DFT results

a-InZnO (In:Zn = 1:3), Zn atom (bonded to 4 O; 3.42 Å from the defect) at interstitial H (charge -1; as H on metal; nearest metals Zn at 1.6 Å, In at 1.9 Å, Zn at 2.4 Å, Zn at 3.1 Å and Zn at 3.4 Å); LAK on r²SCAN geometries (remark: such values missed their lab check; a learned potential made the glass; usually not the lowest form at this charge); ⁶⁷Zn quadrupole coupling C_Q (eQV_zz/h) -21.3 MHz
a-GaZnO (Ga:Zn = 1:5), Zn atom (bonded to 4 O; 2.43 Å from the defect) at an O vacancy (charge 0; the missing O was bonded to 4 Zn; nearest metals Zn at 1.5 Å, Zn at 1.5 Å, Zn at 1.9 Å, Zn at 2.4 Å and Zn at 3.4 Å); r2SCAN meta-GGA (remark: such values missed their lab check; a learned potential made the glass); ⁶⁷Zn quadrupole coupling C_Q (eQV_zz/h) 33.2 MHz; asymmetry parameter η of the electric field gradient tensor 0.11
amorphous In-Zn oxide (In:Zn = 1:5), Zn atom (bonded to 4 O; 3.58 Å from the defect) at an O vacancy holding two H (charge +2; as one H on metal and a hydroxyl; the missing O was bonded to 2 In and 2 Zn; nearest metals Zn at 1.9 Å, Zn at 1.9 Å, In at 2.6 Å, In at 2.9 Å and Zn at 3.3 Å); LAK on r²SCAN geometries (remark: such values missed their lab check; a learned potential made the glass); ⁶⁷Zn quadrupole coupling C_Q (eQV_zz/h) 31.1 MHz
a-InZnO (In:Zn = 1:2), Zn atom (bonded to 4 O; 3.52 Å from the defect) at interstitial H (charge -1; as H on metal; nearest metals Zn at 1.6 Å, In at 1.8 Å, Zn at 2.4 Å, Zn at 2.9 Å and Zn at 3.1 Å); LAK on r²SCAN geometries (remark: such values missed their lab check; a learned potential made the glass; usually not the lowest form at this charge); ⁶⁷Zn quadrupole coupling C_Q (eQV_zz/h) 23.5 MHz
amorphous Ga-Zn oxide (Ga:Zn = 1:1), Zn atom (bonded to 4 O; 3.68 Å from the defect) at interstitial H (charge -1; as H on metal; nearest metals Ga at 1.5 Å, Zn at 2.1 Å, Ga at 2.7 Å, Zn at 2.9 Å and Ga at 3.1 Å); HSE06 on r²SCAN geometries (remark: such values missed their lab check; a learned potential made the glass; usually not the lowest form at this charge; includes a lasting rearrangement of the glass); ⁶⁷Zn quadrupole coupling C_Q (eQV_zz/h) -19.8 MHz
amorphous Ga-Zn oxide (Ga:Zn = 1:2), Zn atom (bonded to 4 O; 2.67 Å from the defect) at interstitial H (charge -1; as a hydroxyl; nearest metals Ga at 2.5 Å, Zn at 2.6 Å, Ga at 2.7 Å, Zn at 2.7 Å and Zn at 2.7 Å); HSE06 on r²SCAN geometries (remark: such values missed their lab check; a learned potential made the glass; metals trap two of the electrons, and in HSE06 such forms are almost never as stable as charge +1); ⁶⁷Zn quadrupole coupling C_Q (eQV_zz/h) 26.7 MHz